gas-phase dissociation Ru(allyl)Br(CO)2⁺ → Ru(allyl)(CO)2 + Br⁺ by ωB97M-V//ωB97X-D3(BJ) (remark: not checked against measurements) → dissociation energy at 0 K 6.16 eV